First-principles data

In₄SSe₂Te₃ (No. 8), Br_Te (site 1 of 3), 1-in-9 replacement / r²SCAN+D3(BJ) / N(E) within ~0.4 eV of EF: 0.117 states/eV per atom